DFT results

otherwise H-covered Si(001)-2×1, reaction SiH3Cl(g) → SiH3* + Cl* (dissociative adsorption) at neighbouring atoms of two dimers in one row (bare Si and bare Si), 2.36 nm² cell by transition-state theory on r²SCAN+rVV10 (remark: this method missed its lab check on barriers) => base-10 logarithm of the per-site rate (s⁻¹, per free site) of barrier crossing from the gas at 1 Torr and 400 °C 2.0, base-10 logarithm of the per-site rate (s⁻¹, per free site) of barrier crossing from the gas at 1 Torr and 600 °C 2.1, base-10 logarithm of the per-site rate (s⁻¹, per free site) of barrier crossing from the gas at 1 Torr and 800 °C 2.2, base-10 logarithm of the per-site rate (s⁻¹, per free site) of barrier crossing from the gas at 1 Torr and 1000 °C 2.2, log10(k/s⁻¹) from the adsorbed state at 400 °C 10.0, log10(k/s⁻¹) from the adsorbed state at 600 °C 10.4